Computed values

r2SCAN run on rhombohedral YIn3N4 [R3m, rhombohedral] finished: magnetic moment = 0.00 μ_B/atom
r2SCAN run on rhombohedral Pd4Zn3 [R-3, rhombohedral] finished: magnetic moment = 0.00 μ_B/atom
r2SCAN+U+rVV10 run on monoclinic AuCrF7 [P21, monoclinic] finished: magnetic moment = 0.00 μ_B/atom
r2SCAN run on rhombohedral Sc2RhO5 [R-3m, rhombohedral] (remark: the magnetic order is undecided) finished: magnetic moment = 0.07 μ_B/atom
r2SCAN+rVV10 run on tetragonal MgMo3Co4Ge4 [I-42m, tetragonal] finished: magnetic moment = 0.00 μ_B/atom
r2SCAN run on Nb6Si4H [Pm] finished: magnetic moment = 0.00 μ_B/atom
HSE06 run on bilayer Ruddlesden–Popper La3Ni2O7 [Cmcm, orthorhombic] (remark: the magnetic order is undecided) finished: magnetic moment = 0.00 μ_B/atom
HSE06+D3 run on triclinic TiV2S7 [P-1, triclinic] (remark: the magnetic order is undecided) finished: magnetic moment = 0.10 μ_B/atom
HSE06 run on rhombohedral NaAlGe3O8 [R-3m, rhombohedral] finished: magnetic moment = 0.00 μ_B/atom
r2SCAN run on C15 LaAl2 finished: magnetic moment = 0.00 μ_B/atom
r2SCAN run on tetragonal Co9Ge4B2 [I-42m, tetragonal] finished: magnetic moment = 0.46 μ_B/atom
r2SCAN run on γ-Sb2O3 finished: magnetic moment = 0.00 μ_B/atom
r2SCAN run on TiSi3 [Imma] finished: magnetic moment = 0.00 μ_B/atom
r2SCAN run on Nb2V4InSn [P4/mmm] finished: magnetic moment = 0.00 μ_B/atom
HSE06+D3 run on monoclinic C20H18O2N4 [C2/m, monoclinic] finished: magnetic moment = 0.00 μ_B/atom
r2SCAN run on tetragonal Ti4Mn2InSn [P-4m2, tetragonal] finished: magnetic moment = 0.11 μ_B/atom
r2SCAN run on SrCdHf2O6 [Pmc21] finished: magnetic moment = 0.00 μ_B/atom
r2SCAN run on Fe9B [P63/mmc] finished: magnetic moment = 2.24 μ_B/atom
r2SCAN run on Ti2O2(BO3) [Cmcm] (remark: the magnetic order is undecided) finished: magnetic moment = 0.12 μ_B/atom
r2SCAN+U run on rhombohedral Co2GeO5 [R32, rhombohedral] finished: magnetic moment = 0.00 μ_B/atom
r2SCAN+rVV10 run on LiIn4As3 [R-3m] finished: magnetic moment = 0.00 μ_B/atom
r2SCAN run on triclinic Zn3MnVN4 [P1, triclinic] finished: magnetic moment = 0.00 μ_B/atom
r2SCAN+rVV10 run on orthorhombic Zn3TeSe2 [Imm2, orthorhombic] finished: magnetic moment = 0.00 μ_B/atom
BEEF-vdW run on tetragonal Cr6CoGa3 [P4/mmm, tetragonal] finished: magnetic moment = 0.54 μ_B/atom
r2SCAN+rVV10 run on trigonal AgInSe2 [P3m1, trigonal] finished: magnetic moment = 0.00 μ_B/atom
r2SCAN+U run on tetragonal Sr3VO5 [I-42d, tetragonal] (remark: the magnetic order is undecided) finished: magnetic moment = 0.11 μ_B/atom
r2SCAN+U+rVV10 run on tetragonal CuPdO2 [P42/mmc, tetragonal] finished: magnetic moment = 0.00 μ_B/atom
r2SCANh run on monoclinic NaCa6Ni3O12 [C2, monoclinic] (remark: the magnetic order is undecided) finished: magnetic moment = 0.05 μ_B/atom
r2SCAN run on orthorhombic ordered Sn0.375Ge0.625 [Ama2, orthorhombic] finished: magnetic moment = 0.00 μ_B/atom
r2SCAN run on Sr3SnO4 [P63mc] finished: magnetic moment = 0.00 μ_B/atom
r2SCAN+U run on orthorhombic Mg2CoSe3 [Imm2, orthorhombic] finished: magnetic moment = 0.00 μ_B/atom
r2SCAN run on Mo2PdCu [I4/mmm] finished: magnetic moment = 0.00 μ_B/atom